{"formula": "alpha-LiFeO2-type LiInO2", "case": "+3.6% equibiaxial strain in (001), other strain components zero", "xc": "PET-MAD-S 1.6 (machine-learned potential)", "energy relative to the unstrained cell [meV/atom]": 26.57, "mean in-plane stress, positive in tension [GPa]": 9.739}